DFT results

With PBEsol on HSE06 geometries, we obtain for N on Ga's site in wurtzite GaN [P63mc] (charge +3, spin 1/2, about Cs symmetry, nucleus: Ga with 4 N at 1.94 to 1.96 Å, 3.49 Å from the atom with the most spin) (remark: the isotropic part lacks core polarization) an isotropic hyperfine parameter a(⁶⁹Ga) of -14.1 MHz and a Ga-69 dipolar hyperfine constant A_dip (A∥ = A_iso + 2A_dip) of 0.58 MHz.